DFT results

Crystal, Space group, System, Functional, Remark, Result
CaGeSe2, Pm, -, r²SCAN with spin–orbit coupling, "The undoped crystal's own electrons and holes change the coefficient by 10 μV/K or more up to 10¹⁸ per cm³ at 900 K, and the second set's often at heavier doping and lower temperature too. Those values hang on the gap, and on giving electrons and holes the same relaxation time. r2SCAN usually makes a gap too narrow. HSE06 gives these bands a gap of 1.05 eV", intrinsic Seebeck coefficient at 600 K -79 μV K⁻¹; intrinsic Seebeck coefficient at 900 K -63 μV K⁻¹
AgGaTeS, Cc, p-type transport, HSE06 with spin–orbit coupling, -, maximum S²σ/τ at 300 K 13 ×10¹⁰ W/(m K² s); maximum S²σ/τ at 600 K 25 ×10¹⁰ W/(m K² s); maximum S²σ/τ at 900 K 33 ×10¹⁰ W/(m K² s)